According to HISS, a (101̄0)-oriented surface of intermetallic YPd₂Sn (space group P6₃/mmc) (3.9 Å slab) (remark: doubtful) has a density of states within about 0.2 eV of the Fermi energy of 0.330 states/eV per atom.
At the WC level, a (101̄0)-oriented surface of iron aluminum germanide FeAl₆Ge₂ (space group P6̄2m) (11.7 Å slab) shows a density of states within about 0.2 eV of the Fermi energy of 0.252 states/eV per atom.
According to hybrid DFT (HSE06), a (010)-oriented surface of η-AuSn₄ (space group Ccce) (5.9 Å slab) (remark: doubtful) has a density of states within about 0.2 eV of the Fermi energy of 0.419 states/eV per atom.
According to hybrid DFT (HSE06), the (11-20) surface of Sc2InS (space group R3m) (5.3 Å film) has a density of states within about 0.2 eV of the Fermi energy of 0.496 states/eV per atom.
According to r2SCAN+SOC, a (100)-oriented surface of intermetallic Pt₅Ag₆ (space group C2/m) (9.1 Å slab) has a density of states within about 0.2 eV of the Fermi energy of 0.662 states/eV per atom.
At the DFT (r2SCAN) level, a (010)-oriented surface of intermetallic NbMo₅ (space group C2/m) (4.5 Å slab) shows a density of states within about 0.2 eV of the Fermi energy of 1.144 states/eV per atom.
According to DFT-PBEsol, a (100)-oriented surface of lanthanum scandium bismuth antimonide La₂Sc₂BiSb (space group I4mm) (6.8 Å slab) has a density of states within about 0.2 eV of the Fermi energy of 1.567 states/eV per atom.
At the DFT (LDA) level, intermetallic Ni₃Al₂ (space group Fdd2) shows a density of states within about 0.2 eV of the Fermi energy of 0.550 states/eV per atom.
At the DFT (LDA) level, the (001) surface of TiPd4 (space group I4/m) (5.8 Å film) shows a density of states within about 0.2 eV of the Fermi energy of 0.699 states/eV per atom.
According to DFT (r2SCAN), a (110)-oriented surface of intermetallic MnPd₃Al₄ (space group P4/mmm) (10.5 Å slab) has a density of states within about 0.2 eV of the Fermi energy of 0.423 states/eV per atom, a spin polarization P close to the Fermi level of -19.22 % and a maximum site-projected spin moment of 3.966 Bohr magnetons.
At the DFT (r2SCAN) level, intermetallic RuNi₂Cu₂Al₅ (space group P4/mmm) shows a density of states within about 0.2 eV of the Fermi energy of 0.303 states/eV per atom.
According to DFT-PBEsol, Pt8Sn (space group I4/mmm) has a density of states within about 0.2 eV of the Fermi energy of 0.979 states/eV per atom.
According to vdW-DF3-opt2, a (110)-oriented surface of ordered CoGa₀.₂Al₀.₈ (space group P4/mmm) (8.0 Å slab) has a density of states within about 0.2 eV of the Fermi energy of 0.711 states/eV per atom.
According to DFT-PBEsol, a (110)-oriented surface of intermetallic RhNi₄Al₅ (space group P4/mmm) (6.1 Å slab) has a density of states within about 0.2 eV of the Fermi energy of 0.500 states/eV per atom.
According to DFT (r2SCAN), a (001)-oriented surface of copper zinc germanide Cu₆Zn₅Ge (space group P2/m) (12.7 Å slab) has a density of states within about 0.2 eV of the Fermi energy of 0.273 states/eV per atom.
At the DFT-PBEsol level, a (100)-oriented surface of calcium nickel antimonide CaNiSb₂ (space group P4/nmm) (8.6 Å slab) (remark: doubtful) shows a density of states within about 0.2 eV of the Fermi energy of 0.399 states/eV per atom.